{"compound": "(100) Cr4 Mo1 surface", "space_group": "I4/m, #87", "system": "9.7 Å thick film", "method": "PET-OMat-S (machine-learned potential)", "surface energy [J/m²]": 3.1}
{"compound": "BaSr2Pd", "space_group": "Cmcm", "system": "(001) surface, 5.2 Å film", "method": "r2SCAN+SOC", "surface energy [J/m²]": 0.4}
{"compound": "(100) Ag3 Cu1 surface", "space_group": "P4/nmm, #129", "system": "8.5 Å thick film", "method": "LDA", "remark": "doubtful: it includes the strain energy of another functional's geometry", "surface energy [J/m²]": 1.7}
{"compound": "(100) Hf1 La1 N3 Nb1 surface", "space_group": "P21/m, #11", "system": "11.1 Å thick film", "method": "vdW-DF-C09", "remark": "doubtful: it includes the strain energy of another functional's geometry", "surface energy [J/m²]": 2.6}
{"compound": "(100) Pd3 W1 surface", "space_group": "Pmmn, #59", "system": "6.8 Å thick film", "method": "r2SCAN", "surface energy [J/m²]": 2.1}
{"compound": "(100) Co2 Si2 Y1 surface", "space_group": "I4/mmm, #139", "system": "3.8 Å thick film", "method": "PBEsol", "surface energy [J/m²]": 2.3}
{"compound": "Co2Pt2Ni3", "space_group": "C2/m", "system": "(100) surface, 8.0 Å film", "method": "r2SCAN", "surface energy [J/m²]": 2.4}
{"compound": "(110) Mo2 Ta3 W1 surface", "space_group": "P4/mmm, #123", "system": "9.0 Å thick film", "method": "optB88-vdW", "remark": "doubtful: it includes the strain energy of another functional's geometry", "surface energy [J/m²]": 3.0}